Simulation summary

We ran r2SCAN on the La-Nb pair (La_Hf–Nb_Hf) in monoclinic HfO2 (P21/c, monoclinic) (charge state 0) (remark: such values missed their lab check, which had only other elements) and found that its initial-state Hf 4f core-level shift ΔE_B with respect to the perfect crystal for the atom at 2.8 Å from the defect centre is 0.09 eV.

We ran r2SCAN on the B-Ti pair (B_Si–Ti_Hf) in zircon-type HfSiO4 (charge state -1) (remark: such values missed their lab check, which had only other elements) and found that its initial-state Hf 4f core-level shift ΔE_B with respect to the perfect crystal for the atom at 4.2 Å from the defect centre is -0.41 eV and its initial-state Hf 4f core-level shift (CLS) in binding energy vs. pristine bulk, mean over 2 atoms 4.6 Å from the defect centre is -0.37 eV.